cesium potassium iridium oxide Cs$_{2}$KIrO$_{6}$ in Fm$\bar{3}$m, no. 225
functional: r2SCAN with spin–orbit coupling
split-off energy Δ$_{so}$: 0.018 eV
valence-band spin splitting: 0.00 meV
valence-band spin-splitting coefficient α: 0.00 eV Å
energy separation of the spin-split conduction bands: 0.00 meV
conduction-band spin-splitting coefficient α: 0.00 eV Å

Sn$_{4}$Se$_{3}$S in P2/c, no. 13
functional: r2SCAN+rVV10
DOS at the Fermi level: 0.002 per eV per atom

intermetallic Ca$_{5}$Ag$_{2}$Au in I4/mcm, no. 140
functional: DFT-r2SCAN
σ$_{abs}$/V for a small spherical nanoparticle in water at λ = 400–700 nm: 49 μm²/μm³
σ$_{abs}$/V for a small spherical nanoparticle in water at λ = 700–1350 nm: 4.8 μm²/μm³

intermetallic La$_{3}$Rh$_{7}$Ir$_{2}$ in R$\bar{3}$m, no. 166
functional: DFT-r2SCAN
CIELAB lightness L*: 83
CIELAB a*: 1
CIE 1976 b* coordinate: 3
CIE 1976 a,b chroma: 3

hafnium zirconium manganese telluride Hf$_{3}$Zr$_{3}$MnTe$_{2}$ in P$\bar{6}$2m, no. 189
functional: DFT-r2SCAN
magnetic moment per atom: 0.24 μB per atom

Pd2ZnAl8 in C2/m
functional: DFT-r2SCAN
ε″ (interband, 0.5 eV): 64
ε″ (interband, 0.75 eV): 58
ε″ (interband, 1 eV): 49
ε″ (interband, 1.25 eV): 50
ε″ (interband, 1.5 eV): 49
ε″ (interband, 2 eV): 37

intermetallic La$_{2}$Ni$_{2}$Pd in P4/mbm, no. 127
functional: DFT-r2SCAN
La 5d PDOS at E$_{F}$ (states/eV/La atom): 0.68
La 4f PDOS at E$_{F}$ (states/eV/La atom): 0.080
Ni 3d PDOS at E$_{F}$ (states/eV/Ni atom): 0.37
Pd 4d PDOS at E$_{F}$ (states/eV/Pd atom): 0.18

lithium magnesium protactinium selenide Li$_{3}$Mg$_{2}$PaSe$_{6}$ in C2/m, no. 12
functional: r2SCAN shifted to the HSE06 gap
refractive index along c* at a wavelength of 589 nm: 2.57
n (E ∥ b, λ = 589 nm): 2.66
refractive index n along [100] at λ = 589 nm: 2.66

lithium tantalum oxide LiTaO$_{3}$ in P2$_{1}$3, no. 198
functional: DFT-HSE06
calculated E$_{g}$: 5.17 eV
lab value: LiTaO3 (R3c): band gap = 4.7 eV

Sr$_{2}$Pd$_{4}$AsP$_{3}$ in P$\bar{4}$m2, no. 115
functional: DFT-r2SCAN
electron occupation of the 3p subshell per phosphorus atom: 3.9
phosphorus 3p band centre (filled states only, Fermi level at zero): -3.65 eV

strontium gallium nitride Sr$_{6}$GaN$_{5}$ in P6$_{3}$/mcm, no. 193
functional: DFT-r2SCAN
average Bader charge of Sr: 1.41 e
average Bader charge of Ga: 1.14 e
average Bader charge of N: -1.92 e

lithium indium neptunium oxide Li$_{2}$InNpO$_{6}$ in R3, no. 146
functional: DFT-r2SCAN
NN Li–O separation: 1.98 Å
NN Np–O separation: 2.01 Å
NN In–O separation: 2.14 Å

VZrCrO6 in P4_2nm, No. 102
functional: r2SCAN+U
pressure coefficient of the band gap dE_g/dP: -17.7 meV/GPa
calculated ∂E$_{g}$/∂(ln V): 3.79 eV
calculated derivative of the smallest direct gap with respect to ln V: 3.60 eV
logarithmic derivative of the magnetic moment with respect to volume: 0.18
modulus of hydrostatic compression: 214 GPa

hafnium copper germanide Hf$_{3}$Cu$_{2}$Ge$_{3}$ in Cmcm, no. 63
functional: DFT-r2SCAN
ε″ (interband, 0.5 eV): 37
ε″ (interband, 0.75 eV): 29
ε″ (interband, 1 eV): 30
ε″ (interband, 1.25 eV): 29
ε″ (interband, 1.5 eV): 23
ε″ (interband, 2 eV): 20

strontium bismuth oxide Sr$_{3}$Bi$_{2}$O in Cmcm, no. 63
functional: r2SCAN+rVV10
shear modulus: 22.8 GPa
E: 57.2 GPa
Poisson's coefficient ν: 0.25
calculated density: 6.32 g cm⁻³
modulus of hydrostatic compression: 38.5 GPa
universal elastic anisotropy (A$_{U}$): 0.31

intermetallic Mg$_{4}$NiGa in C2/c, no. 15
functional: DFT-r2SCAN
enthalpy of formation: -0.12 eV/atom